Q: What does r²SCAN with semicore states give for an O atom (bonded to 1 In and 2 Zn at 1.89 to 2.08 Å) in low-density a-InGaZnO<sub>4</sub> (ρ = 5.24 g/cm³) (defect-free, quenched sample 6) (remark: such values missed their lab check; a learned potential made the glass)?
A: The nuclear quadrupole coupling constant C_Q of ¹⁷O is 5.29 MHz.

Task: estimate the HSE06 on r²SCAN geometries result for an O atom (bonded to 3 In; 2.18 Å from the defect) at an O vacancy (charge 0; the missing O was bonded to 2 In and 1 Zn; nearest metals In at 2.0 Å, Zn at 2.1 Å, In at 2.6 Å, In at 2.7 Å and Ga at 3.4 Å) in amorphous In-Ga-Zn oxide (In:Ga:Zn = 3:1:1) (remark: such values missed their lab check; a learned potential made the glass; it may ionize in a larger cell).
Answer: nuclear quadrupole coupling constant C_Q of ¹⁷O 1.84 MHz

Q: What does LAK on r²SCAN geometries give for an O atom (bonded to 4 In; 3.31 Å from the defect) at an O vacancy holding two H (charge 0; as two H on metals; the missing O was bonded to 1 In and 3 Zn; nearest metals Zn at 1.9 Å, Zn at 1.9 Å, In at 2.1 Å, Zn at 2.2 Å and In at 3.6 Å) in amorphous 5:1:6 indium-gallium-zinc oxide (remark: such values missed their lab check; a learned potential made the glass)?
A: The nuclear quadrupole coupling constant C_Q of ¹⁷O is 2.08 MHz.

Task: estimate the HSE06 on r²SCAN geometries result for an O atom (bonded to 1 In and 2 Ga at 1.83 to 2.14 Å) (the highest in coupling of 3 such) in amorphous 1:4:1 indium-gallium-zinc oxide (defect-free, quenched sample 2) (remark: such values missed their lab check; a learned potential made the glass).
Answer: nuclear quadrupole coupling constant C_Q of ¹⁷O 6.61 MHz

Task: estimate the r²SCAN with semicore states result for an O atom (bonded to 2 In and 1 Ga at 1.85 to 2.07 Å) in amorphous 3:1:2 indium-gallium-zinc oxide (defect-free, quenched sample 5) (remark: such values missed their lab check; a learned potential made the glass).
Answer: nuclear quadrupole coupling constant C_Q of ¹⁷O 4.68 MHz

Q: What does HSE06 on r²SCAN geometries give for an O atom (bonded to 2 Ga and 2 Zn at 1.84 to 2.42 Å) in Ga-Zn-O in the amorphous phase (Ga:Zn at. ratio 1:2) (defect-free, quenched sample 1) (remark: such values missed their lab check; a learned potential made the glass)?
A: The nuclear quadrupole coupling constant C_Q of ¹⁷O is 4.71 MHz.

Task: estimate the r²SCAN result for an O atom (bonded to 3 In and 1 Zn; 3.00 Å from the defect) at an O vacancy (charge 0; the missing O was bonded to 3 In and 1 Zn; nearest metals In at 1.8 Å, Zn at 1.8 Å, In at 2.2 Å, In at 2.9 Å and Zn at 3.7 Å) in amorphous 1:1:2 indium-gallium-zinc oxide (remark: such values missed their lab check; a learned potential made the glass).
Answer: nuclear quadrupole coupling constant C_Q of ¹⁷O -1.71 MHz and η (EFG) 0.36

Q: What does HSE06 on r²SCAN geometries give for an O atom (bonded to 1 In and 2 Ga; 2.35 Å from the defect) at an O vacancy holding two H (charge 0; as two H on metals; the missing O was bonded to 1 In and 2 Ga; nearest metals Ga at 1.9 Å, Ga at 2.0 Å, In at 2.2 Å, In at 3.5 Å and Ga at 3.7 Å) in In-Ga-O in the amorphous phase (In:Ga at. ratio 1:1) (remark: such values missed their lab check; a learned potential made the glass)?
A: The nuclear quadrupole coupling constant C_Q of ¹⁷O is 6.39 MHz.